First-principles data

r²SCAN predicts that the Sn-doped Σ9 (221)[11̄0] symmetric tilt grain boundary in bcc Mo (substitutional at Mo site, 1.12 solute atoms/nm²) has a shortest tin-molybdenum distance of 2.83 angstrom, a Bader charge on the tin solute of -0.05 e and an increase in normal expansion over the pure, solute-free grain boundary of 0.05 angstrom.